{"compound": "bare (101) surface of anatase TiO2", "system": "surface Ti atom (bonded to 4 O, and to 2 F of the adsorbate; 0.8 Å below the adsorbate-free surface's top heavy atom) beside reacted NF3 (split into NO (with O from the slab, with no bond to the surface) and 3 × F (on Ti)), surface coverage 0.86 nm⁻²", "method": "HSE06 ΔSCF on r2SCAN+rVV10 geometries", "remark": "its lab check passed, but had no case like this; other products may be lower; less sure for a transition metal in a compound", "core-level Ti 2p3/2 binding-energy shift (relative to the substrate's own line) [eV]": 0.48}